Relaxed structures from a DFT study of an adatom of Sn on free-standing monolayer InSe

They can include metastable forms and reference structures, such as a clean host or a free molecule. Learned potentials proposed many of the starting structures, and made any amorphous part.

A slab (In72Se72Sn, charge -1, net moment 1 μB), relaxed in HSE06:
145
Lattice="24.2335 0 0 -12.1167 20.9868 0 0 0 21" pbc="T T F"
Se 16.15 2.435 6.711
Se 1.933 19.765 6.684
Se 8.045 2.327 6.846
Se 12.097 2.334 6.808
Se 10.07 5.837 6.816
Se 14.116 5.886 6.795
Se 8.053 9.329 6.843
Se 12.106 9.357 6.811
Se 16.163 9.358 6.838
Se 10.096 12.844 6.837
Se 12.133 16.321 6.844
Se -0.042 2.302 6.935
Se 3.998 2.319 6.905
Se -2.04 5.789 6.923
Se 1.987 5.803 6.902
Se 6.023 5.818 6.862
Se 18.174 5.848 6.862
Se -4.028 9.331 6.878
Se -0.007 9.309 6.9
Se 4.014 9.31 6.881
Se -6.042 12.837 6.866
Se -2.002 12.827 6.887
Se 2.031 12.828 6.903
Se 6.026 12.815 6.859
Se 14.143 12.843 6.853
Se -8.074 16.333 6.884
Se -4.03 16.325 6.868
Se 0.018 16.313 6.879
Se -10.121 19.818 6.903
Se -6.075 19.824 6.88
Se -2.043 19.82 6.851
Se 20.145 2.274 6.962
Se 4.118 16.359 7.025
Se 7.998 16.357 6.979
Se 5.974 19.816 6.954
Se 10.04 19.824 7.034
In 15.956 0.096 8.039
In 14.142 3.525 8.017
In 8.076 0.001 8.116
In 6.038 3.488 8.122
In 10.087 3.497 8.067
In 18.116 3.499 8.129
In 4.012 6.978 8.134
In 8.058 6.991 8.089
In 12.094 7.018 8.056
In 16.141 7.014 8.079
In 20.176 6.996 8.139
In -6.054 10.501 8.115
In -2.019 10.497 8.143
In 2.01 10.491 8.147
In 6.04 10.491 8.116
In 10.084 10.505 8.075
In 14.128 10.502 8.085
In -8.069 13.993 8.117
In -4.025 13.999 8.128
In 8.055 13.973 8.108
In 12.113 14 8.108
In 10.102 17.432 8.143
In -6.045 17.492 8.129
In -2.002 17.495 8.113
In 2.025 17.545 8.115
In 14.126 17.483 8.14
In 0.032 20.969 8.051
In 22.151 3.448 8.188
In 1.974 3.475 8.17
In -0.028 6.974 8.16
In 0.013 14 8.15
In 4.049 13.993 8.177
In -8.096 20.97 8.151
In 12.102 20.965 8.211
In 7.964 20.943 8.341
In 6.065 17.608 8.376
In 16.351 0.176 10.82
In 14.106 3.563 10.816
In 8.133 0.002 10.913
In 12.256 0.001 10.857
In 6.047 3.485 10.92
In 10.09 3.495 10.863
In 18.089 3.582 10.943
In 4.014 6.976 10.932
In 8.063 6.982 10.887
In 12.09 7.021 10.852
In 16.123 7.038 10.878
In 20.18 7.009 10.937
In -6.051 10.506 10.914
In -2.012 10.509 10.941
In 2.01 10.487 10.946
In 6.046 10.475 10.915
In 10.098 10.476 10.872
In 14.128 10.501 10.883
In 8.089 13.911 10.894
In -8.057 13.989 10.914
In -4.011 14.007 10.927
In 0.036 14.02 10.948
In 12.128 13.981 10.912
In 10.151 17.381 10.921
In -10.076 17.471 10.944
In -6.018 17.493 10.927
In -1.966 17.509 10.912
In 2.105 17.563 10.919
In 19.232 0.075 11.036
In 22.112 3.406 10.985
In 1.975 3.476 10.97
In -0.038 6.966 10.958
In 4.065 13.984 10.971
In -12.044 20.97 11.01
In -8.048 20.97 10.951
In 6.2 17.548 11.239
Se 9.993 19.824 11.888
Se 12.121 2.347 12.084
Se 10.092 5.827 12.12
Se 14.092 5.885 12.112
Se 8.082 9.31 12.14
Se 12.111 9.33 12.135
Se 16.144 9.36 12.15
Se -1.929 19.852 12.13
Se 2.203 19.91 12.114
Se -0.036 2.319 12.247
Se 4.033 2.323 12.191
Se 8.086 2.339 12.155
Se 20.041 2.355 12.234
Se 16.04 2.477 12.17
Se -2.062 5.795 12.192
Se 2.001 5.818 12.206
Se 6.053 5.821 12.166
Se 18.126 5.921 12.181
Se -0.012 9.314 12.196
Se 4.033 9.306 12.182
Se -4.038 9.351 12.185
Se -6.036 12.836 12.173
Se -1.996 12.847 12.189
Se 2.025 12.813 12.208
Se 6.076 12.778 12.201
Se 10.127 12.772 12.152
Se 14.154 12.818 12.155
Se 8.221 16.147 12.25
Se -8.035 16.316 12.174
Se -3.991 16.34 12.175
Se 4.047 16.307 12.223
Se 12.177 16.28 12.221
Se 0.063 16.371 12.165
Se -10.031 19.784 12.244
Se -6.002 19.823 12.182
Se 6.645 19.423 13.091
Sn 8.993 19.018 14.316

A slab (In72Se72Sn, charge -2), relaxed in HSE06:
145
Lattice="24.2335 0 0 -12.1167 20.9868 0 0 0 21" pbc="T T F"
Se 3.973 16.279 6.733
Se 8.113 16.284 6.698
Se 12.162 16.314 6.836
Se 1.964 19.822 6.776
Se 3.986 2.326 6.947
Se 8.041 2.336 6.891
Se 12.099 2.343 6.879
Se 16.16 2.375 6.865
Se 6.02 5.82 6.904
Se 10.071 5.836 6.871
Se 14.128 5.855 6.877
Se -4.035 9.298 6.929
Se -0.021 9.283 6.932
Se 4.014 9.307 6.901
Se 8.058 9.322 6.868
Se 12.116 9.334 6.853
Se 16.168 9.323 6.893
Se -6.041 12.817 6.893
Se -2.019 12.809 6.896
Se 2.003 12.789 6.883
Se 6.051 12.821 6.875
Se 10.115 12.813 6.854
Se 14.16 12.819 6.868
Se -8.065 16.326 6.899
Se -4.036 16.323 6.887
Se -0.01 16.319 6.879
Se -10.136 19.825 6.921
Se -6.084 19.828 6.913
Se -2.044 19.833 6.885
Se -0.069 2.308 6.996
Se -2.056 5.755 6.993
Se 1.978 5.798 6.952
Se 18.175 5.8 6.957
Se 5.981 19.771 7.02
Se 20.127 2.188 7.148
Se 9.937 19.881 7.156
In 10.059 17.429 8.042
In 8.071 0.004 8.149
In 10.085 3.498 8.125
In 14.155 3.495 8.117
In 8.055 6.997 8.13
In 12.105 7.003 8.114
In 6.041 10.502 8.127
In 10.091 10.492 8.106
In 14.138 10.487 8.121
In -8.065 13.985 8.134
In -4.024 13.993 8.145
In 0.009 13.996 8.134
In 4.022 14.043 8.095
In 12.126 13.996 8.103
In 8.087 14.052 8.064
In -2.006 17.498 8.133
In 2.064 17.518 8.066
In 14.129 17.486 8.144
In 0.029 20.974 8.114
In 16.053 0.016 8.199
In 1.949 3.466 8.219
In 6.027 3.49 8.163
In -0.05 6.955 8.21
In 4.002 6.984 8.17
In 16.154 6.984 8.16
In 20.173 6.966 8.217
In -6.052 10.484 8.156
In -2.025 10.485 8.171
In 1.998 10.482 8.161
In 6.042 17.336 8.155
In -6.046 17.489 8.151
In -8.117 20.97 8.179
In 12.06 20.951 8.233
In 22.12 3.42 8.307
In 18.128 3.46 8.278
In 7.807 20.877 8.723
In 10.141 17.346 10.823
In 8.117 0.006 10.946
In 12.218 0.009 10.917
In 10.083 3.504 10.921
In 14.107 3.573 10.913
In 8.055 7.003 10.928
In 12.089 7.034 10.909
In 6.046 10.513 10.922
In 10.091 10.498 10.901
In 14.137 10.497 10.92
In -8.052 13.987 10.932
In -4.004 14.007 10.944
In 0.046 14.029 10.931
In 8.094 14.019 10.874
In 12.141 13.977 10.906
In 4.077 14.109 10.895
In -10.067 17.477 10.947
In -6.014 17.491 10.948
In -1.96 17.515 10.93
In 2.153 17.573 10.881
In 16.311 0.197 11.022
In 1.956 3.473 11.02
In 6.036 3.493 10.96
In -0.046 6.973 11.008
In 4.008 6.995 10.968
In 16.146 7.013 10.96
In 20.183 6.991 11.018
In -6.045 10.5 10.956
In -2.008 10.513 10.97
In 2.018 10.519 10.958
In 6.273 17.729 10.981
In -12.033 20.965 11.028
In -8.061 20.972 10.98
In 22.063 3.388 11.107
In 18.155 3.497 11.091
In 6.873 20.502 11.519
Se 10.01 19.756 11.888
Se 10.112 12.815 12.14
Se 6.072 12.856 12.133
Se 0.093 16.379 12.134
Se 4.149 16.41 12.14
Se 4.031 2.322 12.228
Se 8.07 2.342 12.198
Se 12.096 2.354 12.157
Se 2.006 5.827 12.245
Se 6.046 5.834 12.202
Se 10.078 5.846 12.169
Se 14.077 5.911 12.188
Se 0.006 9.341 12.222
Se 4.041 9.339 12.201
Se 8.07 9.339 12.169
Se -4.029 9.363 12.229
Se 12.102 9.356 12.174
Se 16.148 9.364 12.197
Se -6.03 12.843 12.195
Se 14.157 12.823 12.175
Se -1.98 12.861 12.199
Se 2.065 12.864 12.171
Se -8.034 16.314 12.19
Se -3.986 16.339 12.193
Se 12.168 16.285 12.184
Se -6.016 19.819 12.208
Se -1.967 19.846 12.175
Se 2.114 19.873 12.177
Se -0.024 2.293 12.308
Se 20.075 2.287 12.341
Se 16.014 2.528 12.312
Se -2.042 5.818 12.276
Se 18.138 5.908 12.267
Se 8.207 16.255 12.257
Se -10.027 19.771 12.277
Se 7.124 19.948 14.172
Sn 9.262 18.704 14.302

A slab (In72Se72Sn, charge -2), relaxed in HSE06:
145
Lattice="24.2335 0 0 -12.1167 20.9868 0 0 0 21" pbc="T T F"
Se 20.189 2.388 6.544
Se 5.928 19.749 6.507
Se 10.015 19.886 6.516
Se 0.019 2.296 6.625
Se 4.063 2.306 6.708
Se 8.084 2.333 6.699
Se 12.106 2.335 6.686
Se 16.145 2.331 6.661
Se -2.023 5.836 6.683
Se 6.071 5.845 6.711
Se 14.13 5.847 6.711
Se 18.158 5.834 6.705
Se 2.037 5.852 6.675
Se 10.102 5.851 6.717
Se -4.058 9.321 6.725
Se -0.01 9.32 6.714
Se 4.049 9.34 6.726
Se 8.09 9.359 6.738
Se -2.05 12.808 6.732
Se 1.998 12.805 6.713
Se 6.068 12.842 6.736
Se -4.081 16.311 6.747
Se -0.046 16.296 6.705
Se 3.997 16.29 6.686
Se 8.069 16.345 6.709
Se -2.06 19.803 6.693
Se 1.95 19.797 6.658
Se 16.137 9.341 6.752
Se 12.115 9.359 6.752
Se -6.089 12.828 6.76
Se 10.11 12.874 6.766
Se 14.113 12.859 6.786
Se -8.13 16.348 6.826
Se 12.133 16.379 6.815
Se -6.098 19.813 6.765
Se -10.204 19.867 6.823
In 22.254 3.424 7.84
In 7.972 20.978 7.81
In 1.968 3.465 7.861
In 6.053 3.495 7.946
In 10.098 3.503 7.95
In 14.147 3.489 7.93
In 18.223 3.45 7.901
In -0.002 6.965 7.941
In 1.993 17.475 7.929
In 6.032 17.518 7.915
In 10.071 17.686 7.933
In 4.034 20.944 7.861
In -0.033 20.977 7.929
In 4.034 6.994 7.96
In 8.081 7.018 7.971
In 12.122 7.015 7.977
In 16.161 6.99 7.978
In 20.198 6.966 7.955
In -2.032 10.47 7.975
In 2.008 10.479 7.97
In 6.061 10.52 7.987
In 10.1 10.548 8.002
In 14.131 10.528 8.018
In 18.169 10.489 7.997
In -4.061 13.982 7.999
In -0.019 13.972 7.968
In 4.022 13.986 7.962
In 16.134 14.013 8.04
In 8.079 14.062 8
In -6.091 17.49 8.03
In -2.05 17.48 7.968
In -8.175 20.963 7.996
In -4.065 20.985 7.961
In 12.105 14.069 8.065
In -10.133 17.607 8.106
In 23.97 -0.002 8.402
In 8.139 20.581 10.628
In 18.267 3.338 10.703
In 22.2 3.315 10.664
In 2.067 3.445 10.656
In 6.098 3.514 10.741
In 10.116 3.506 10.748
In 14.16 3.485 10.726
In -0.007 6.91 10.74
In 1.996 17.474 10.729
In 6.02 17.496 10.732
In 9.865 18.175 10.703
In 4.018 20.946 10.66
In -0.016 20.976 10.724
In 4.056 -0.001 10.798
In 16.189 6.946 10.775
In 20.216 6.906 10.752
In 4.036 6.982 10.76
In 8.09 7.025 10.769
In 12.132 7.012 10.775
In -2.024 10.44 10.774
In 2.005 10.456 10.769
In 6.064 10.527 10.785
In 14.139 10.52 10.816
In 18.187 10.453 10.795
In 10.102 10.558 10.8
In -4.046 13.965 10.799
In -0.011 13.961 10.767
In 4.023 13.975 10.759
In 16.154 13.981 10.837
In 8.1 14.113 10.799
In -6.074 17.48 10.829
In -2.035 17.475 10.768
In -4.017 20.984 10.754
In 12.094 14.136 10.865
In 14.102 17.52 10.931
Se 0.098 2.151 11.836
In 11.689 20.18 11.832
Se 20.25 2.053 11.888
Se 16.167 2.287 11.939
Se 8.108 2.34 12.006
Se 12.133 2.325 11.982
Se 4.088 2.371 11.999
Se -2.008 5.681 11.958
Se 18.203 5.711 11.975
Se 2.029 5.771 11.982
Se 6.077 5.843 12.01
Se 10.107 5.836 12.012
Se 14.141 5.807 12.01
Se -4.028 9.247 12.022
Se -0.006 9.254 12.007
Se 4.042 9.319 12.017
Se 8.084 9.349 12.033
Se 12.11 9.336 12.043
Se 16.161 9.287 12.035
Se -2.019 12.778 12.027
Se 2.004 12.789 12.018
Se 6.063 12.863 12.019
Se -4.028 16.298 12.048
Se -0.014 16.298 12.005
Se 3.995 16.303 11.989
Se 8.089 16.459 11.975
Se 11.963 16.476 12.018
Se -5.994 19.834 12.038
Se -2.009 19.812 12.013
Se 1.984 19.81 11.962
Se 5.934 19.802 11.985
Se -6.045 12.778 12.061
Se 14.116 12.842 12.077
Se 10.08 12.873 12.064
Se -8.055 16.287 12.106
Se -9.777 19.784 12.364
Sn 1.164 1.01 14.209
Se 11.22 20.644 14.493

A slab (In72Se72Sn, charge +2), relaxed in rev-vdW-DF2:
145
Lattice="24.2958 0 0 -12.1479 21.0408 0 0 0 21" pbc="T T F"
Se 0 2.458 6.965
Se -10.02 19.812 6.969
Se 10.02 19.812 6.965
Se 8.114 2.339 7.149
Se 4.083 2.357 7.094
Se 20.215 2.356 7.097
Se -2.035 5.878 7.138
Se 2.036 5.879 7.137
Se 6.082 5.857 7.149
Se 10.118 12.846 7.149
Se 14.18 12.846 7.149
Se -8.074 16.339 7.137
Se 8.075 16.339 7.138
Se 12.149 16.328 7.095
Se -4.037 16.358 7.149
Se -6.039 19.864 7.136
Se 6.04 19.864 7.139
Se 12.149 2.335 7.157
Se 16.184 2.339 7.151
Se 10.127 5.846 7.154
Se 14.171 5.846 7.155
Se 18.215 5.856 7.151
Se 12.149 9.348 7.154
Se -4.05 9.359 7.159
Se 0.001 9.365 7.15
Se 4.052 9.359 7.158
Se 8.097 9.353 7.156
Se 16.2 9.352 7.157
Se -6.067 12.853 7.158
Se -2.022 12.859 7.158
Se 2.024 12.859 7.158
Se 6.069 12.853 7.158
Se 0.001 16.364 7.158
Se 4.038 16.358 7.151
Se -2.016 19.87 7.158
Se 2.018 19.87 7.159
In -0.001 0.001 7.888
In 4.075 0.011 8.334
In 20.224 0.009 8.336
In 2.046 3.523 8.334
In 22.252 3.522 8.336
In 10.121 17.508 8.335
In 14.177 17.507 8.335
In 8.127 0.009 8.445
In 16.17 0.009 8.448
In 6.108 3.526 8.425
In 10.137 3.516 8.448
In 14.161 3.516 8.449
In 18.189 3.526 8.429
In 0.001 7.039 8.429
In 4.071 7.033 8.446
In 8.114 7.02 8.447
In 12.149 7.014 8.449
In 16.184 7.02 8.449
In 20.226 7.033 8.447
In 10.125 10.505 8.448
In 14.172 10.505 8.448
In 8.093 13.999 8.446
In 12.149 13.988 8.427
In 16.204 13.999 8.446
In -6.051 17.522 8.428
In 6.053 17.521 8.429
In 12.149 0.004 8.455
In -2.025 10.528 8.451
In 2.027 10.528 8.45
In 6.078 10.519 8.454
In 18.22 10.519 8.455
In -4.043 14.023 8.45
In 0.001 14.027 8.452
In 4.044 14.022 8.451
In -2.017 17.531 8.45
In 2.018 17.531 8.451
In -0.002 0.001 10.669
In 4.167 0.092 11.153
In 20.132 0.091 11.155
In 6.141 3.545 11.238
In 18.158 3.544 11.241
In 2.162 3.561 11.152
In 22.135 3.562 11.154
In 0.001 7.024 11.232
In 12.148 13.951 11.239
In 10.145 17.389 11.154
In 14.152 17.387 11.154
In -6.064 17.529 11.231
In 6.065 17.528 11.233
In 8.125 0.009 11.255
In 12.149 0.003 11.264
In 16.173 0.009 11.257
In 10.141 3.516 11.257
In 14.157 3.516 11.258
In 4.07 7.031 11.255
In 8.116 7.024 11.256
In 12.149 7.014 11.258
In 16.182 7.024 11.258
In 20.227 7.031 11.257
In -2.023 10.524 11.259
In 2.025 10.524 11.259
In 6.077 10.519 11.264
In 10.123 10.501 11.257
In 14.174 10.501 11.257
In 18.22 10.519 11.264
In -4.045 14.026 11.258
In 0.001 14.027 11.26
In 4.047 14.026 11.259
In 8.094 14.002 11.256
In 16.203 14.001 11.255
In -2.021 17.532 11.259
In 2.023 17.532 11.259
Se 0.001 2.214 12.274
Se -10.231 19.935 12.272
Se 10.232 19.934 12.275
Se 4.078 2.354 12.523
Se 20.222 2.352 12.527
Se -2.017 5.815 12.521
Se 2.019 5.815 12.52
Se 0.001 9.336 12.547
Se 12.148 16.333 12.525
Se -8.12 16.386 12.52
Se -4.062 16.373 12.546
Se 4.064 16.373 12.548
Se 8.122 16.386 12.521
Se -6.102 19.881 12.52
Se 6.104 19.881 12.521
Se 8.109 2.341 12.551
Se 12.149 2.337 12.558
Se 16.189 2.341 12.553
Se 10.126 5.846 12.554
Se 14.171 5.846 12.555
Se 6.082 5.852 12.551
Se 18.216 5.852 12.553
Se -4.045 9.35 12.557
Se 4.046 9.35 12.556
Se 12.149 9.349 12.554
Se 8.099 9.352 12.558
Se 16.199 9.352 12.559
Se 10.121 12.848 12.551
Se 14.176 12.848 12.551
Se -6.073 12.862 12.556
Se -2.024 12.858 12.553
Se 2.026 12.858 12.553
Se 6.074 12.862 12.556
Se 0.001 16.366 12.553
Se -2.027 19.87 12.556
Se 2.029 19.869 12.557
Sn 0.005 -0.001 14.035

A slab (In72Se72Sn, charge +1, net moment 1 μB), relaxed in rev-vdW-DF2:
145
Lattice="24.2958 0 0 -12.1479 21.0408 0 0 0 21" pbc="T T F"
Se 20.206 2.361 6.847
Se -10.063 19.837 6.832
Se 4.057 2.34 6.922
Se 8.096 2.338 6.931
Se 12.137 2.337 6.924
Se 16.173 2.337 6.909
Se -0.01 2.384 6.864
Se 6.074 5.848 6.942
Se 10.118 5.847 6.933
Se -2.031 5.876 6.9
Se 2.031 5.854 6.942
Se 14.163 5.85 6.921
Se 18.211 5.866 6.908
Se -4.051 9.364 6.924
Se 0.004 9.356 6.934
Se 4.052 9.351 6.945
Se 8.096 9.353 6.944
Se 12.143 9.355 6.933
Se 16.192 9.362 6.924
Se -6.071 12.859 6.928
Se -2.019 12.858 6.931
Se 2.03 12.856 6.94
Se 6.076 12.857 6.946
Se 10.121 12.857 6.943
Se 14.171 12.861 6.931
Se -8.084 16.354 6.919
Se -4.039 16.359 6.926
Se 0.004 16.361 6.932
Se 4.048 16.359 6.935
Se 8.094 16.356 6.944
Se 12.15 16.358 6.924
Se -6.057 19.865 6.919
Se -2.023 19.868 6.928
Se 2.014 19.867 6.925
Se 6.044 19.862 6.902
Se 10.078 19.857 6.863
In -12.123 21.026 7.984
In 20.208 0.032 8.131
In 22.223 3.525 8.129
In 8.109 0 8.219
In 12.143 0.002 8.218
In 16.176 0.005 8.206
In 2.025 3.505 8.177
In 6.086 3.511 8.224
In 10.122 3.51 8.221
In 14.156 3.514 8.209
In 18.188 3.526 8.183
In -0.006 7.023 8.214
In 4.061 7.021 8.237
In 8.103 7.016 8.232
In 12.143 7.016 8.221
In 16.183 7.024 8.209
In 20.231 7.029 8.205
In -2.026 10.524 8.221
In 2.027 10.523 8.232
In 6.076 10.519 8.238
In 10.123 10.516 8.232
In 14.169 10.52 8.221
In 18.217 10.524 8.218
In -8.093 14.019 8.219
In -4.044 14.024 8.22
In 0.002 14.026 8.226
In 4.049 14.024 8.233
In 8.098 14.013 8.238
In 12.15 14.015 8.225
In -10.107 17.525 8.188
In -6.06 17.526 8.211
In -2.019 17.531 8.22
In 2.021 17.533 8.222
In 6.063 17.535 8.216
In 10.125 17.536 8.179
In -8.082 21.031 8.187
In -12.041 20.978 10.769
In 20.144 0.08 10.936
In 22.149 3.558 10.933
In 12.145 0.002 11.026
In 16.174 0.009 11.015
In 2.15 3.54 10.997
In 6.105 3.51 11.032
In 10.129 3.51 11.028
In 14.159 3.515 11.016
In 18.191 3.525 10.997
In -0.005 7.012 11.019
In 4.064 7.022 11.045
In 8.105 7.016 11.039
In 12.145 7.016 11.029
In 16.183 7.022 11.016
In 20.227 7.031 11.014
In -6.077 10.522 11.025
In -2.024 10.52 11.028
In 2.025 10.52 11.039
In 6.077 10.519 11.046
In 10.125 10.514 11.04
In 14.173 10.514 11.029
In -8.091 14.019 11.026
In -4.042 14.022 11.027
In 0.003 14.025 11.033
In 4.05 14.027 11.04
In 8.099 14.01 11.047
In 12.16 13.999 11.033
In 10.157 17.413 11
In -10.094 17.523 11
In -6.056 17.524 11.018
In -2.017 17.531 11.027
In 2.026 17.534 11.029
In 6.073 17.54 11.021
In -8.074 21.021 10.999
In -4.038 21.038 11.026
Se -0.057 2.289 12.128
Se 10.139 19.949 12.135
Se 4.076 2.309 12.323
Se 8.109 2.331 12.325
Se 12.149 2.338 12.318
Se 16.19 2.345 12.301
Se 20.228 2.349 12.318
Se -2.038 5.831 12.297
Se 2.018 5.83 12.322
Se 6.078 5.839 12.332
Se 10.126 5.843 12.325
Se 14.171 5.846 12.314
Se 18.212 5.848 12.301
Se -0.002 9.337 12.32
Se -4.051 9.351 12.317
Se 4.048 9.351 12.338
Se 8.1 9.351 12.334
Se 12.151 9.35 12.325
Se 16.198 9.351 12.318
Se -6.07 12.858 12.32
Se -2.021 12.853 12.322
Se 2.027 12.857 12.329
Se 6.074 12.86 12.338
Se 10.131 12.858 12.333
Se 14.183 12.853 12.325
Se -8.091 16.367 12.309
Se -4.042 16.361 12.318
Se 0.006 16.364 12.322
Se 4.061 16.374 12.321
Se 8.108 16.378 12.324
Se 12.186 16.357 12.324
Se -10.152 19.889 12.277
Se -6.072 19.865 12.309
Se -2.022 19.868 12.32
Se 2.024 19.874 12.318
Se 6.08 19.891 12.298
Sn 23.258 0.609 14.168

A slab (In72Se72Sn), relaxed in rev-vdW-DF2:
145
Lattice="24.2958 0 0 -12.1479 21.0408 0 0 0 21" pbc="T T F"
Se 16.188 2.454 6.871
Se 12.21 16.326 6.922
Se 1.933 19.825 6.853
Se 8.07 2.337 7.026
Se 12.126 2.345 6.982
Se 10.099 5.853 7.012
Se 14.151 5.904 6.981
Se 18.22 5.876 7.022
Se -4.038 9.359 7.045
Se 12.133 9.379 7.012
Se 16.2 9.38 7.019
Se -6.057 12.863 7.033
Se 10.112 12.872 7.034
Se 14.179 12.863 7.029
Se 0 16.35 7.032
Se -8.082 16.366 7.032
Se -4.045 16.363 7.031
Se -10.134 19.871 7.042
Se -6.087 19.875 7.045
Se -2.052 19.872 7.021
Se 6.001 19.915 7.008
Se 10.081 19.93 7.041
Se -0.026 2.329 7.074
Se 4.02 2.332 7.069
Se 20.201 2.316 7.07
Se -2.037 5.825 7.074
Se 2.005 5.829 7.073
Se 6.048 5.839 7.052
Se 0 9.34 7.071
Se 4.037 9.34 7.071
Se 8.079 9.352 7.05
Se 6.057 12.846 7.063
Se -2.009 12.857 7.055
Se 2.037 12.859 7.074
Se 4.093 16.391 7.145
Se 7.985 16.402 7.128
In 10.169 17.526 8.111
In 16.016 0.104 8.201
In 14.175 3.536 8.225
In 8.095 0.003 8.326
In 6.06 3.498 8.338
In 10.115 3.504 8.291
In 18.169 3.523 8.306
In 8.085 7.001 8.326
In 12.128 7.029 8.29
In 16.185 7.032 8.293
In 20.232 7.02 8.337
In -6.068 10.525 8.324
In -2.024 10.523 8.348
In 10.114 10.521 8.317
In 14.169 10.521 8.31
In -8.083 14.026 8.315
In -4.037 14.033 8.331
In 8.081 14.027 8.311
In 12.154 14.036 8.299
In -6.058 17.536 8.326
In -2.018 17.539 8.313
In 14.175 17.523 8.298
In 2 17.589 8.296
In -8.108 21.031 8.344
In 0.021 21.03 8.255
In 12.13 21.025 8.338
In 1.994 3.494 8.365
In 22.214 3.476 8.35
In -0.02 6.999 8.363
In 4.03 6.998 8.356
In 2.017 10.517 8.361
In 6.06 10.507 8.356
In 0.006 14.036 8.351
In 4.05 14.031 8.372
In 6.017 17.72 8.448
In 8.007 21.022 8.439
In 10.27 17.474 10.878
In 16.419 0.114 10.996
In 14.159 3.542 11.032
In 8.146 0 11.131
In 6.066 3.489 11.145
In 10.122 3.493 11.096
In 18.153 3.586 11.128
In 8.09 6.985 11.132
In 12.138 7.012 11.095
In 16.174 7.046 11.101
In 20.239 7.022 11.142
In -6.063 10.527 11.131
In 10.143 10.467 11.124
In 14.172 10.521 11.115
In 8.144 13.801 11.111
In -8.072 14.023 11.12
In -4.025 14.039 11.138
In 12.168 14.02 11.113
In -10.092 17.518 11.113
In -6.041 17.537 11.131
In -1.992 17.549 11.12
In 2.06 17.592 11.107
In 0.126 21.038 11.069
In 19.359 0.048 11.182
In 22.184 3.42 11.154
In 1.989 3.481 11.174
In -0.034 6.98 11.169
In 4.028 6.985 11.163
In -2.018 10.53 11.154
In 2.013 10.507 11.168
In 6.061 10.479 11.165
In 4.066 14.011 11.17
In 0.027 14.051 11.157
In -12.092 21.019 11.154
In -8.075 21.028 11.152
In 6.053 17.658 11.302
Se 9.924 19.861 12.059
Se 8.226 16.285 12.225
Se 12.167 2.341 12.346
Se 2.221 19.945 12.334
Se 4.038 2.321 12.442
Se 8.108 2.337 12.419
Se 20.116 2.322 12.435
Se 16.124 2.414 12.381
Se -2.065 5.791 12.429
Se 6.068 5.827 12.437
Se 10.128 5.829 12.398
Se 14.154 5.863 12.375
Se 18.188 5.91 12.426
Se -0.013 9.332 12.45
Se 8.11 9.326 12.426
Se 12.163 9.335 12.416
Se -4.046 9.363 12.435
Se 16.193 9.375 12.411
Se 10.189 12.797 12.442
Se -6.055 12.867 12.422
Se -2.004 12.876 12.437
Se 14.185 12.865 12.404
Se -8.076 16.361 12.41
Se -4.016 16.379 12.423
Se 0.043 16.407 12.415
Se 4.034 16.352 12.447
Se 12.154 16.37 12.403
Se -10.097 19.831 12.45
Se -6.035 19.87 12.427
Se -1.938 19.895 12.38
Se -0.047 2.294 12.457
Se 2.002 5.82 12.459
Se 4.037 9.326 12.456
Se 2.034 12.85 12.456
Se 6.09 12.823 12.474
Se 6.572 19.393 13.298
Sn 8.879 18.306 14.147
